Simulation summary

InF3 + SiCl4 → InClF2 + SiCl3F (gas-phase ligand exchange) was studied in ωB97X-D3(BJ), where its TS entropy at 298 K and 1 bar relative to the separated reactants, singlet path equals -156.3 J/(mol K) and its zero-point energy contribution to the TS enthalpy on the singlet path relative to isolated reactants equals 2.2 kJ mol⁻¹. Within ωB97X-D3(BJ), the gas-phase silylation RhCl(PF3)2 + SiHCl3 → Rh(SiCl3)(PF3)2 + HCl is found to have a S(TS) − ΣS(isolated starting reactants) at 298 K and 1 bar for step 1 of 2 on the singlet path of -179.0 J/(mol K) and a ΔE_ZPE (separated reactants → transition state of singlet step 1 of 2) of -2.8 kJ mol⁻¹. the gas-phase reaction RuCp2 + Si(NH2)(OSiH3)3 → Ru(NH2)Cp + Si(OSiH3)3(cyclo[CHCHCHCHCH]) (second reactant: a molecular model of an amino group on oxide; surface modeled: silicon oxynitride) was studied in ωB97X-D3(BJ) (remark: another of the model's groups binds in the highest saddle, which may lie too low), where its S(TS) − ΣS(isolated starting reactants) at 298 K and 1 bar for step 1 of 2 on the singlet path equals -214.9 J/(mol K) and its ΔE_ZPE (separated reactants → transition state of singlet step 1 of 2) equals 7.7 kJ mol⁻¹. Co(CH2CHCH2)(CO)3 + SiCl4 → CoCl(CO)3 + SiCl3CH2CHCH2 (gas-phase ligand exchange) was studied in ωB97X-D3(BJ), where its transition-state entropy at 298 K and 1 bar relative to the separated reactants, triplet path, step 2 of 2 equals -147.4 J/(mol K) and its ZPE(TS) − ZPE(reactants), triplet path, step 2 of 2, reactants at infinite separation equals -5.4 kJ mol⁻¹.